Computed values

ωB97M-V//ωB97X-D3(BJ) gives the gas-phase dissociation GaMeI2⁺ → GaI2⁺ + CH3 (remark: not checked against measurements) a dissociation energy at 0 K of 1.40 eV.
ωB97M-V//ωB97X-D3(BJ) predicts that the gas-phase dissociation HfCl(OMe)3⁻ → Hf(OMe)3 + Cl⁻ (remark: not checked against measurements; the ion is at best metastable; a dipole-bound anion wouldn't show in this basis) has a dissociation energy at 0 K of 1.58 eV.